With r2SCAN+rVV10, we obtain for a self-supporting (110)-cut sheet of tetragonal anatase (I41/amd) TiO2 made up of 12 layers of cations (3 H2O adsorbed on each surface per 25 Å² cell) (remark: not checked against measurements; some molecules are loosely bound and turn easily; sensitive to the arrangement of H) a change from the bulk in the spacing between cation layers 1 and 2 (counted from the face with the higher vacuum level) of -1.3 %, a change from the bulk in the spacing between cation layers 2 and 3 (counted from the face with the higher vacuum level) of 1.1 %, a change from the bulk in the spacing between cation layers 3 and 4 (counted from the face with the higher vacuum level) of -0.5 %, a change from the bulk in the spacing between cation layers 4 and 5 (counted from the face with the higher vacuum level) of 0.4 %, a change from the bulk in the spacing between cation layers 5 and 6 (counted from the face with the higher vacuum level) of -0.6 % and a change from the bulk in the spacing between cation layers 6 and 7 (counted from the face with the higher vacuum level) of 0.6 %.